compound; system; functional; remark; electronic energy of the product complex relative to the separated reactants [kJ/mol]
Si–N bond cleavage by aqueous OH⁻ in the silicon nitride cluster model Si(OH)3-NHSiH3; 2 further explicit waters, etchant at 1 mol/L, associative path; ωB97M-V/SMD//B3LYP-D4; this method missed its lab check; -107.1
aqueous cleavage of the Si-O bond of SiF-O at a bridgehead of the cage Si(OSiH2O)3SiH (a cluster model of SiO2) by HF; 3 further explicit waters, etchant at 1 mol/L, associative path; ωB97M-V/SMD//B3LYP-D4; this method missed its lab check; -44.7
the aqueous cleavage of the Si-As bond of SiH2(OH)-AsH2 (a cluster model of arsenic-doped silicon) by water (helped by NH3); 3 further explicit waters, etchant at 1 mol/L, associative path; ωB97M-V/SMD//B3LYP-D4; this method missed its lab check; -101.0
splitting of the silicon model compound Si(OH)3-Si(SiH3)3 at the Si-Si bond by the OH⁻ anion in water; 3 further explicit waters, etchant at 1 mol/L, associative path; ωB97M-V/SMD//B3LYP-D4; this method missed its lab check; -176.2
splitting of AlF2(H2O)-OAl(OH)2(H2O) (Al2O3 model cluster) at the Al–O bond by H2O2 (its O–O bond remaining unbroken) under aqueous conditions; 3 further explicit waters, etchant at 1 mol/L, a path on which the metal first binds the new group; ωB97M-V/SMD//B3LYP-D4; "this method missed its lab check; includes the metal's uptake of water; the metal may hold too few waters; forms with a further bridge, which can be much lower, were left out"; -75.8
aqueous cleavage of the Si-Si bond of SiF3-SiH2CH3 (a cluster model of carbon-doped silicon) by water; 3 further explicit waters, in pure water, associative path; ωB97M-V/SMD//B3LYP-D4; "this method missed its lab check; a structure keeps a stray imaginary mode"; -138.0
Si-O bond cleavage in Si(OH)F2-OH by H2PO4⁻ in aqueous solution; 3 further explicit waters, etchant at 1 mol/L, associative path; ωB97M-V/SMD//B3LYP-D4; this method missed its lab check; -51.0
the aqueous cleavage of the Si-O bond of Si(OH)2F-OSiH3 (a cluster model of SiO2) by HF; 1 further explicit water, etchant at 1 mol/L, associative path; ωB97M-V/SMD//B3LYP-D4; this method missed its lab check; -38.9
the aqueous cleavage of the Si-O bond of Si(CH3)2(OH)-OSiH3 (a cluster model of a low-k organosilicate) by HF with HCl; 3 further explicit waters, etchant at 1 mol/L, its parts already together, associative path; ωB97M-V/SMD//B3LYP-D4; this method missed its lab check; -68.6
Si–N bond rupture upon HF attack on the silicon nitride model compound Si(NH2)2(OH)-NHSiH3 in aqueous media; no further explicit waters, etchant at 1 mol/L, associative path; ωB97M-V/SMD//B3LYP-D4; this method missed its lab check; -102.0
splitting of Sn(OH)-OSnOH (SnO model cluster) at the Sn–O bond by H2O2 (its O–O bond remaining unbroken) under aqueous conditions; 3 further explicit waters, etchant at 1 mol/L, a path on which the metal first binds the new group; ωB97M-V/SMD//B3LYP-D4; "this method missed its lab check; includes the metal's uptake of water; the metal may hold too few waters; forms with a further bridge, which can be much lower, were left out"; -125.1
cleavage by HF with HCl of the Si–O bond of Si(NH2)(OH)2–OSiH3, a silicon oxynitride cluster, in aqueous medium; 3 further explicit waters, etchant at 1 mol/L, its parts already together, associative path; ωB97M-V/SMD//B3LYP-D4; this method missed its lab check; -125.2
the aqueous cleavage of the Zr-O bond of Zr(OH)3-OSi(OH)3 (a cluster model of a silicate of Zr) by F⁻; 3 further explicit waters, etchant at 1 mol/L, a path on which the metal first binds the new group; ωB97M-V/SMD//B3LYP-D4; "this method missed its lab check; includes the metal's uptake of water; the metal may hold too few waters; forms with a further bridge, which can be much lower, were left out"; -133.1
the aqueous cleavage of the Si-Si bond of SiH2-SiH2 in the ring SiH2(SiH2)5 (a cluster model of amorphous silicon) by F⁻; 3 further explicit waters, etchant at 1 mol/L, associative path; ωB97M-V/SMD//B3LYP-D4; this method missed its lab check; -83.7
the aqueous cleavage of the Si-Si bond of Si(OH)3-Si(SiH3)2GeH3 (a cluster model of SiGe) by HF2⁻; 3 further explicit waters, etchant at 1 mol/L, associative path; ωB97M-V/SMD//B3LYP-D4; this method missed its lab check; -169.3
aqueous HF etch reaction that breaks the In-O bond of [In(OH)3-OSi(OH)3]⁻ (In-silicate model cluster); 3 further explicit waters, etchant at 1 mol/L, a path on which the metal first binds the new group; ωB97M-V/SMD//B3LYP-D4; "this method missed its lab check; includes the metal's uptake of water; the metal may hold too few waters; forms with a further bridge, which can be much lower, were left out"; -94.1
oxidation of the Si-Ge bond in the SiGe cluster model Si(OH)3-Ge(GeH3)3 by aqueous peracetic acid; 3 further explicit waters, etchant at 1 mol/L, multistep oxidation; ωB97M-V/SMD//B3LYP-D4; this method missed its lab check; -522.3